DFT results

We ran HSE06+D3 on solid hydrogen peroxide (HO) (under biaxial strain of +1.6% in the (110) plane) and found that its lowest q = 0 optical phonon frequency ν_opt (minus sign if imaginary) is 86.75 cm⁻¹.

We ran r²SCAN on Li2YGaTe4 (I-4, #82) and found that its lowest q = 0 optical phonon frequency ν_opt (minus sign if imaginary) is 43.36 cm⁻¹, its mean electronic dielectric constant ε_∞ is 5.665, its orientationally averaged refractive index in the long-wavelength limit is 2.380 and its birefringence (n_e − n_o) is 0.069.

When ZrAuGa (P63mc, #186) is calculated with GGA-PBEsol, the lowest q = 0 optical phonon frequency ν_opt (minus sign if imaginary) is 84.58 cm⁻¹, the ρ_ph(300 K) in the ab plane is 36.98 μΩ cm, the c-axis ρ_e-ph at room temperature is 60.75 μΩ cm, the λ is 0.237 and the mean free path of electrons at room temperature is 10.84 nm.

We ran r²SCAN on TaTiNbAu (P4mm) and found that its lowest q = 0 optical phonon frequency ν_opt (minus sign if imaginary) is 97.26 cm⁻¹.

When Rb2PoCl6 (Fm-3m, #225) is calculated with r²SCAN, the lowest q = 0 optical phonon frequency ν_opt (minus sign if imaginary) is -26.42 cm⁻¹, the mean electronic dielectric constant ε_∞ is 3.043, the orientationally averaged refractive index in the long-wavelength limit is 1.744 and the birefringence (n_e − n_o) is 0.000.

We ran r2SCAN+D3(BJ) on GaSe (P63/mmc, #194) (using the GaS cell parameters) and found that its lowest q = 0 optical phonon frequency ν_opt (minus sign if imaginary) is 29.25 cm⁻¹.

When WAlO4 (Cmmm, #65) is calculated with r²SCAN, the lowest q = 0 optical phonon frequency ν_opt (minus sign if imaginary) is 159.9 cm⁻¹.

We ran r²SCAN on Mn2CoSn (F-43m, #216) (under biaxial strain of +1% in the (111) plane) and found that its lowest q = 0 optical phonon frequency ν_opt (minus sign if imaginary) is 131.4 cm⁻¹.